DFT results

compound	symmetry	case	theory	remark	H − H(P63/mmc) [meV per atom]
CoSe	Fm-3m	at 3 GPa	SevenNet-0 (machine-learned potential)	-	273.0
GaP	P-6m2	1.5 GPa	r2SCAN+rVV10	-	-38.08
rutile-type SiO$_{2}$	-	4 GPa	BKS (force field)	-	-362.4
rock-salt GaN	Fm-3m	at 10 GPa	SCAN	-	113.8
AlP	P-6m2	2 GPa	LDA (VWN)	doubtful: it includes the strain energy of another functional's geometry	-233.1
HfN	P6$_{3}$mc	5 GPa	LDA	doubtful: it includes the strain energy of another functional's geometry	618.4
CuO	F-43m	1 GPa	SCAN	doubtful: it includes the strain energy of another functional's geometry	-120.8